Computed values

compound; symmetry; method; calculated least direct gap [eV]
rhombohedral Ca₄MnF₁₀; No. 166; r2SCAN+U; 5.29